Computed values

Compound  Symmetry  System  Method  Remark  Result
In3AlAs4  P-43m  Au on In's site, an ordered alloy  r2SCAN+rVV10  -  Q_Bader(Au), q = 0 -0.20 e; Q_Bader(Au), q = -1 -0.23 e; Q_Bader(Au), q = -2 -0.29 e
rhombohedral yttrium oxide fluoride  R-3m  Au_Y  r²SCAN  -  Q_Bader(Au), q = 0 1.20 e; Q_Bader(Au), q = -1 0.82 e; Q_Bader(Au), q = -2 0.37 e; Q_Bader(Au), q = -4 -0.65 e
monoclinic arsenic(III) selenide  P2_1/c  Au_As, 4e site, 3-fold Se coordination, ⟨d⟩ = 2.43 Å  r2SCAN+rVV10  -  Q_Bader(Au), q = +2 0.04 e; Q_Bader(Au), q = +1 0.12 e; Q_Bader(Au), q = 0 0.08 e; Q_Bader(Au), q = -1 0.04 e; Q_Bader(Au), q = -2 -0.02 e
normal spinel magnesium aluminum oxide  -  Au_Mg  r²SCAN  this charge state isn't settled  Q_Bader(Au), q = +1 1.11 e